Calculated properties

According to transition-state theory on r²SCAN+rVV10, the reaction [CH3O3S]* + Mo(CO)6 → [CH3O3S]Mo(CO)5* + CO at a full inhibitor layer of methanesulfonic acid (bound by MeSO3H + OH* → CH3SO3* + H2O; 3.4 per nm²), less one molecule per cell, on a-SiO₂ with an OH site density of 4.1 sites/nm² (1.45 nm² slab cell, gas phase at 10 Pa) (remark: not checked against measurements; one patch of a glass that a learned potential made; the slab has a lower form; with estimated vibrations) has a lg(r_net / s⁻¹) per site, competing pathways excluded, T = 150 °C of -9.1, a lg(r_net / s⁻¹) per site, competing pathways excluded, T = 250 °C of -7.3 and a lg(r_net / s⁻¹) per site, competing pathways excluded, T = 350 °C of -6.0.